First-principles data

We ran GGA-PBEsol on Bi(Sn) in Pb2SnO4 [P42/mbc] (1 out of 4) (remark: doubtful) and found that its net spin moment of the cell is 0.333 μB and its largest spin moment on one atom is 0.044 μB. We ran AM05 on Sb(Te) (site 4 of 4) in Cd3HgTe4 [R3m] (1 out of 16) (remark: doubtful) and found that its net spin moment of the cell is 0.449 μB and its largest spin moment on one atom is 0.121 μB.